{"formula": "quadruple perovskite CaCu3Mn4O12", "sg": "Im-3", "xc": "DFT (PBEsol)", "density of electronic states g(E) within roughly 0.4 eV on either side of the Fermi level [states/eV per atom]": 0.190, "degree of spin polarisation around E_F [%]": -3.14, "largest local spin magnetic moment μ_spin [Bohr magnetons]": 2.279}
{"formula": "Ba2SnBi2", "sg": "No. 127", "case": "neutral interstitial hydrogen (H_i), 30-atom supercell", "xc": "DFT (PBEsol)", "density of electronic states g(E) within roughly 0.4 eV on either side of the Fermi level [states/eV per atom]": 0.454}
{"formula": "Mg4Cu3Ge", "sg": "No. 12", "xc": "DFT (LDA)", "density of electronic states g(E) within roughly 0.4 eV on either side of the Fermi level [states/eV per atom]": 0.283}
{"formula": "HfZrTaS6", "sg": "No. 156", "xc": "rVV10", "density of electronic states g(E) within roughly 0.4 eV on either side of the Fermi level [states/eV per atom]": 0.289}
{"formula": "La2Au3Cu", "sg": "No. 25", "case": "cadmium at the gold position (CdAu) (next to 3 Au), 1 out of 12", "xc": "r2SCAN+rVV10", "density of electronic states g(E) within roughly 0.4 eV on either side of the Fermi level [states/eV per atom]": 0.668}
{"formula": "Ti5TaC5", "sg": "No. 2", "case": "neutral tantalum-on-titanium antisite (TaTi) (site 2 of 3), 33-atom supercell", "xc": "hybrid DFT (HSE06)", "remark": "doubtful: the average over energy may be far from the value at the Fermi level itself, and can even change the other way", "density of electronic states g(E) within roughly 0.4 eV on either side of the Fermi level [states/eV per atom]": 0.281}
{"formula": "NbWMoCo5", "sg": "Amm2", "case": "neutral Mo-on-W antisite, 32-atom cell", "xc": "DFT (PBEsol)", "density of electronic states g(E) within roughly 0.4 eV on either side of the Fermi level [states/eV per atom]": 1.083, "degree of spin polarisation around E_F [%]": 1.54, "M_tot per cell [Bohr magnetons]": 3.228, "largest local spin magnetic moment μ_spin [Bohr magnetons]": 0.466}
{"formula": "Ta2Nb4C3", "sg": "Cm", "case": "neutral Nb vacancy (site 1 of 4), 27-atom cell", "xc": "hybrid DFT (HSE06)", "density of electronic states g(E) within roughly 0.4 eV on either side of the Fermi level [states/eV per atom]": 0.330}
{"formula": "In2BiSe", "sg": "C2/m", "xc": "hybrid DFT (HSE06)", "density of electronic states g(E) within roughly 0.4 eV on either side of the Fermi level [states/eV per atom]": 0.308}
{"formula": "W2MoAl3N6", "sg": "No. 156", "case": "neutral vacancy on the tungsten sublattice (VW) (site 1 of 2), 48-atom supercell", "xc": "DFT (LDA)", "remark": "doubtful: the cells may differ in a second way, such as a distortion that only some of them made, so their differences needn't come from the stated change", "density of electronic states g(E) within roughly 0.4 eV on either side of the Fermi level [states/eV per atom]": 0.414, "M_tot per cell [Bohr magnetons]": 0.000, "largest local spin magnetic moment μ_spin [Bohr magnetons]": 0.000}
{"formula": "AlB3PAs3", "sg": "Pm", "xc": "optPBE-vdW", "density of electronic states g(E) within roughly 0.4 eV on either side of the Fermi level [states/eV per atom]": 0.042}
{"formula": "Ta2Ru3Co3", "sg": "P-4m2", "xc": "HSE12s", "density of electronic states g(E) within roughly 0.4 eV on either side of the Fermi level [states/eV per atom]": 0.604}